DFT results

## tetragonal Ru<sub>2</sub>TaGe (I4/mmm)
DFT (r2SCAN) results
formation energy: -0.36 eV/atom